Within r2SCAN, Al4N3P [Pm] is found to have a directional harmonic mean hole mass ⟨1/mh*⟩⁻¹ of 0.394 m0. Cd2Be2S3Se [R3m] (-1% uniaxial strain along [1-100]) was studied in r2SCAN, where its mean atomic volume equals 20 Å3/atom.